Calculated properties

We ran DFT-LDA on Sc6InN7 (R-3m) (remark: doubtful: the gap is so narrow that the bands may be crossed or inverted) and found that its calculated E_g^dir is 1.029 eV.